r2SCAN+D3(BJ) predicts that WHfSe2Te2 in P-6m2, hexagonal has a density of states within about 0.2 eV of the Fermi level of 0.261 states/eV per atom.
PBE predicts that stumpflite (PtSb) (-2% biaxial strain in the (0001) plane) has a density of states within about 0.2 eV of the Fermi level of 0.490 states/eV per atom, a mean Fermi velocity of 6.967 10⁵ m/s and a mean in-plane stress, positive in tension of -3.377 GPa.
PBE+D3(BJ) predicts that 1T-TiSe2 in P-3m1, trigonal (+3% biaxial strain in the (0001) plane, other dimensions held) has a density of states within about 0.2 eV of the Fermi level of 0.296 states/eV per atom, a mean Fermi velocity of 3.485 10⁵ m/s, an energy relative to the unstrained cell of 15.04 meV/atom and a mean in-plane stress, positive in tension of 3.957 GPa.
PBE predicts that CsCl-type RuSi has a density of states within about 0.2 eV of the Fermi level of 0.118 states/eV per atom.
PBEsol gives TaNbIr2 in P4/mmm, tetragonal a density of states within about 0.2 eV of the Fermi level of 0.772 states/eV per atom.
BLYP gives BaAl4 in I4/mmm (+0.75% uniaxial strain along [001]) a density of states within about 0.2 eV of the Fermi level of 0.281 states/eV per atom, an energy relative to the unstrained cell of 0.382 meV/atom and a uniaxial stress, positive in tension of 0.617 GPa.
TPSS predicts that Pb2BiVO6 in P4/mmm (at 6 GPa) (remark: not the ground state) has a density of states within about 0.2 eV of the Fermi level of 0.121 states/eV per atom, a spin polarisation near the Fermi level of 58.91 % and a largest spin moment on one atom of 0.994 μB.
LDA predicts that CaF2-type CoSi2 (+1% biaxial strain in the (001) plane) has a density of states within about 0.2 eV of the Fermi level of 0.335 states/eV per atom, a mean Fermi velocity of 7.567 10⁵ m/s, an energy relative to the unstrained cell of 1.921 meV/atom and a mean in-plane stress, positive in tension of 2.411 GPa.
TPSS gives TiNbCN in P3m1, trigonal a density of states within about 0.2 eV of the Fermi level of 0.739 states/eV per atom and a mean Fermi velocity of 2.479 10⁵ m/s.
LDA+SOC predicts that PbZnSTe in P4/mmm, tetragonal (at 1.5 GPa) has a density of states within about 0.2 eV of the Fermi level of 0.362 states/eV per atom and a mean Fermi velocity of 5.357 10⁵ m/s.
PBE gives nickeline (NiAs) in P63/mmc, hexagonal (-1.6% biaxial strain in the (0001) plane) a density of states within about 0.2 eV of the Fermi level of 0.546 states/eV per atom, an energy relative to the unstrained cell of 5.071 meV/atom and a mean in-plane stress, positive in tension of -3.668 GPa.
PBE predicts that CuPt-type Ga2AsSb (-3% uniaxial strain along [1-100]) has a density of states within about 0.2 eV of the Fermi level of 0.032 states/eV per atom, an energy relative to the unstrained cell of 6.503 meV/atom and a uniaxial stress, positive in tension of -2.496 GPa.
PBEsol gives GaSn in P63/mmc a density of states within about 0.2 eV of the Fermi level of 0.440 states/eV per atom and a mean Fermi velocity of 10.77 10⁵ m/s.
r2SCAN+rVV10 gives TiSe in P63/mmc, hexagonal (+2.4% biaxial strain in the (0001) plane) a density of states within about 0.2 eV of the Fermi level of 0.778 states/eV per atom, a mean Fermi velocity of 2.544 10⁵ m/s, an energy relative to the unstrained cell of 10.25 meV/atom and a mean in-plane stress, positive in tension of 3.757 GPa.
revTPSS predicts that Fe4Co5Ni in P4/mmm, tetragonal has a density of states within about 0.2 eV of the Fermi level of 0.722 states/eV per atom, a spin polarisation near the Fermi level of -58.55 % and a largest spin moment on one atom of 2.797 μB.
r2SCAN predicts that Sn2GeSi in R3m has a density of states within about 0.2 eV of the Fermi level of 0.144 states/eV per atom.